DFT results

| Formula | Symmetry | Method | Result |
|---|---|---|---|
| TaNb2B6 | P6/mmm | r2SCAN | bulk modulus 303 GPa |
| NaHg$_{2}$ | P6/mmm | r2SCAN | nearest neighbours (Hg–Hg) 2.94 Å; nearest neighbours (Na–Na) 3.25 Å |
| BaCu$_{2}$Zn$_{2}$ | C2/c | r2SCAN | resistivity times mean free path along worst axis 20.0 ×10⁻¹⁶ Ω m² |
| Ba8Bi4Zr3O24 | I4/mmm | r2SCAN | mean Bader charge (Ba) 1.60 e; mean Bader charge (Bi) 2.58 e; mean Bader charge (Zr) 2.65 e; mean Bader charge (O) -1.30 e |